r2SCAN + SOC predicts that conduction-band electrons in BiAuOS [C2/m] (remark: The undoped crystal's own electrons and holes change the coefficient by 10 μV/K or more up to 10¹⁹ per cm³ at 300 K, up to 10²⁰ at 600 K and up to 10²⁰ at 900 K, and the second set's often at heavier doping and lower temperature too. Those values, of which some even have their sign reversed, hang on the overlap, and on giving electrons and holes the same relaxation time. r2SCAN can close a real gap. HSE06 gives these bands a gap of 0.03 eV) has a Seebeck coefficient (1e+18 cm⁻³ doping, 300 K) of 47 μV K⁻¹, a Seebeck coefficient (1e+19 cm⁻³ doping, 300 K) of 44 μV K⁻¹ and a Seebeck coefficient (1e+20 cm⁻³ doping, 300 K) of -25 μV K⁻¹.
HSE06 + SOC predicts that conduction-band electrons in V<sub>2</sub>O<sub>5</sub> (divanadium pentoxide) [Pnma] has a Seebeck coefficient (1e+18 cm⁻³ doping, 300 K) of -694 μV K⁻¹, a Seebeck coefficient (1e+19 cm⁻³ doping, 300 K) of -495 μV K⁻¹, a Seebeck coefficient (1e+20 cm⁻³ doping, 300 K) of -300 μV K⁻¹ and a Seebeck coefficient (1e+21 cm⁻³ doping, 300 K) of -124 μV K⁻¹.
HSE06 + SOC predicts that holes in PbC10N2H8Br2 [C2/m] has a Seebeck coefficient (1e+18 cm⁻³ doping, 300 K) of 688 μV K⁻¹, a Seebeck coefficient (1e+19 cm⁻³ doping, 300 K) of 490 μV K⁻¹, a Seebeck coefficient (1e+20 cm⁻³ doping, 300 K) of 293 μV K⁻¹ and a Seebeck coefficient (1e+21 cm⁻³ doping, 300 K) of 104 μV K⁻¹.
HSE06 + SOC gives holes in CdZrF6 [Fm-3m] a Seebeck coefficient (1e+18 cm⁻³ doping, 300 K) of 748 μV K⁻¹, a Seebeck coefficient (1e+19 cm⁻³ doping, 300 K) of 550 μV K⁻¹, a Seebeck coefficient (1e+20 cm⁻³ doping, 300 K) of 352 μV K⁻¹ and a Seebeck coefficient (1e+21 cm⁻³ doping, 300 K) of 157 μV K⁻¹.
r2SCAN + SOC gives positive charge carriers (holes) in 3R-calcium digermanide [R-3m] (remark: The undoped crystal's own electrons and holes change the coefficient by 10 μV/K or more up to 10²⁰ per cm³ at 300 K, up to 10²⁰ at 600 K and up to 10²⁰ at 900 K, and the second set's often at heavier doping and lower temperature too. Those values, of which some even have their sign reversed, hang on the overlap, and on giving electrons and holes the same relaxation time. r2SCAN can close a real gap) a Seebeck coefficient (1e+18 cm⁻³ doping, 300 K) of -25 μV K⁻¹, a Seebeck coefficient (1e+19 cm⁻³ doping, 300 K) of -25 μV K⁻¹, a Seebeck coefficient (1e+20 cm⁻³ doping, 300 K) of -24 μV K⁻¹ and a Seebeck coefficient (1e+21 cm⁻³ doping, 300 K) of 9 μV K⁻¹.
r2SCAN + SOC gives electrons in Rb2KInF6 [I4/m] a Seebeck coefficient (1e+18 cm⁻³ doping, 300 K) of -421 μV K⁻¹, a Seebeck coefficient (1e+19 cm⁻³ doping, 300 K) of -229 μV K⁻¹ and a Seebeck coefficient (1e+20 cm⁻³ doping, 300 K) of -77 μV K⁻¹.
r2SCAN + SOC gives conduction-band electrons in Ag<sub>2</sub>MgScF<sub>7</sub> [Imm2] a Seebeck coefficient (1e+18 cm⁻³ doping, 300 K) of -429 μV K⁻¹, a Seebeck coefficient (1e+19 cm⁻³ doping, 300 K) of -237 μV K⁻¹ and a Seebeck coefficient (1e+20 cm⁻³ doping, 300 K) of -82 μV K⁻¹.
HSE06 + SOC gives conduction-band electrons in Na<sub>2</sub>Zn<sub>2</sub>Si<sub>2</sub>O<sub>7</sub> [Ama2] a Seebeck coefficient (1e+18 cm⁻³ doping, 300 K) of -392 μV K⁻¹, a Seebeck coefficient (1e+19 cm⁻³ doping, 300 K) of -202 μV K⁻¹ and a Seebeck coefficient (1e+20 cm⁻³ doping, 300 K) of -63 μV K⁻¹.
HSE06 + SOC gives conduction-band electrons in CaCuP [P6<sub>3</sub>/mmc] a Seebeck coefficient (1e+18 cm⁻³ doping, 300 K) of -618 μV K⁻¹, a Seebeck coefficient (1e+19 cm⁻³ doping, 300 K) of -421 μV K⁻¹, a Seebeck coefficient (1e+20 cm⁻³ doping, 300 K) of -231 μV K⁻¹ and a Seebeck coefficient (1e+21 cm⁻³ doping, 300 K) of -78 μV K⁻¹.
HSE06 gives positive charge carriers (holes) in half-Heusler HoPtBi a Seebeck coefficient (1e+18 cm⁻³ doping, 300 K) of 66 μV K⁻¹, a Seebeck coefficient (1e+19 cm⁻³ doping, 300 K) of 163 μV K⁻¹, a Seebeck coefficient (1e+20 cm⁻³ doping, 300 K) of 79 μV K⁻¹ and a Seebeck coefficient (1e+21 cm⁻³ doping, 300 K) of 22 μV K⁻¹.
HSE06 + SOC gives conduction-band electrons in BiI<sub>3</sub> (bismuth(III) iodide) [P-31m] a Seebeck coefficient (1e+18 cm⁻³ doping, 300 K) of -362 μV K⁻¹, a Seebeck coefficient (1e+19 cm⁻³ doping, 300 K) of -178 μV K⁻¹, a Seebeck coefficient (1e+20 cm⁻³ doping, 300 K) of -57 μV K⁻¹ and a Seebeck coefficient (1e+21 cm⁻³ doping, 300 K) of -29 μV K⁻¹.
r2SCAN + SOC predicts that positive charge carriers (holes) in SrYAuSe<sub>3</sub> [P2<sub>1</sub>/m] (remark: The undoped crystal's own electrons and holes change the coefficient by 10 μV/K or more up to 10¹⁹ per cm³ at 600 K and up to 10¹⁹ at 900 K, and the second set's often at heavier doping and lower temperature too. Those values, of which some even have their sign reversed, hang on the gap, and on giving electrons and holes the same relaxation time. r2SCAN usually makes a gap too narrow. HSE06 gives these bands a gap of 0.91 eV) has a Seebeck coefficient (1e+18 cm⁻³ doping, 300 K) of 512 μV K⁻¹, a Seebeck coefficient (1e+19 cm⁻³ doping, 300 K) of 316 μV K⁻¹, a Seebeck coefficient (1e+20 cm⁻³ doping, 300 K) of 138 μV K⁻¹ and a Seebeck coefficient (1e+21 cm⁻³ doping, 300 K) of 17 μV K⁻¹.
HSE06 + SOC predicts that electrons in Sr2ScGaO5 [Ima2] has a Seebeck coefficient (1e+18 cm⁻³ doping, 300 K) of -394 μV K⁻¹, a Seebeck coefficient (1e+19 cm⁻³ doping, 300 K) of -204 μV K⁻¹ and a Seebeck coefficient (1e+20 cm⁻³ doping, 300 K) of -64 μV K⁻¹.
r2SCAN + SOC predicts that electrons in Sc2(CO3)3 [I213] (remark: The electrons are so heavy that they may hop rather than move in bands, which the calculation assumes) has a Seebeck coefficient (1e+18 cm⁻³ doping, 300 K) of -811 μV K⁻¹, a Seebeck coefficient (1e+19 cm⁻³ doping, 300 K) of -613 μV K⁻¹, a Seebeck coefficient (1e+20 cm⁻³ doping, 300 K) of -414 μV K⁻¹ and a Seebeck coefficient (1e+21 cm⁻³ doping, 300 K) of -219 μV K⁻¹.
r2SCAN + SOC predicts that holes in Ti2Sn [P63/mmc] (remark: The undoped crystal's own electrons and holes change the coefficient by 10 μV/K or more up to 10²¹ per cm³ at 300 K, up to 10²¹ at 600 K and up to 10²¹ at 900 K, and the second set's often at heavier doping and lower temperature too. Those values hang on the overlap, and on giving electrons and holes the same relaxation time. HSE06 gives these bands no gap) has a Seebeck coefficient (1e+18 cm⁻³ doping, 300 K) of 16 μV K⁻¹, a Seebeck coefficient (1e+19 cm⁻³ doping, 300 K) of 18 μV K⁻¹, a Seebeck coefficient (1e+20 cm⁻³ doping, 300 K) of 28 μV K⁻¹ and a Seebeck coefficient (1e+21 cm⁻³ doping, 300 K) of 56 μV K⁻¹.
HSE06 + SOC predicts that conduction-band electrons in K-dawsonite (potassium aluminum hydroxycarbonate) has a Seebeck coefficient (1e+18 cm⁻³ doping, 300 K) of -428 μV K⁻¹, a Seebeck coefficient (1e+19 cm⁻³ doping, 300 K) of -235 μV K⁻¹, a Seebeck coefficient (1e+20 cm⁻³ doping, 300 K) of -81 μV K⁻¹ and a Seebeck coefficient (1e+21 cm⁻³ doping, 300 K) of -35 μV K⁻¹.